crystal & system & theory & remark & isotropic ¹⁸⁷Re hyperfine coupling a [MHz] & axial ¹⁸⁷Re hyperfine coupling b (A∥ = a + 2b) [MHz] \\
\hline
c-Si & Re on a lattice site (ReSi), charge +1, spin 1, about Td symmetry, nucleus: Re with 4 Si at 2.41 Å, part of the defect and with the most spin & PBEsol on HSE06 geometries & transition-metal guests' couplings missed their lab check; another electronic state than HSE06's; not a gapped ground state in this method; the orbital term is left out, and may be large & -45.5 & 0.00 \\